Calculated properties

formula; case; method; remark; Zr 3d BE shift with respect to the mean line of pristine o-Hf₀.₅Zr₀.₅O₂ [eV]
(100)-oriented orthorhombic Hf₀.₅Zr₀.₅O₂ on amorphous SiO₂; "Zr atom (bonded to 6 O at 2.07 to 2.28 Å; 2.2 Å from the defect's centre; 4.0 Å into the orthorhombic Hf0.5Zr0.5O2 from the interface) at an O vacancy (charge +1; spin moment 1 μB; 4.5 Å into the orthorhombic Hf0.5Zr0.5O2 from the interface) in a stack"; r2SCAN ΔSCF on HSE06 geometries; "atoms' shifts narrowly missed their lab check; one small model of the interface; the alloy is an ordered stand-in; the mean of any spin-split line; includes a move of the unpaired electrons, which photoemission may not show"; -0.57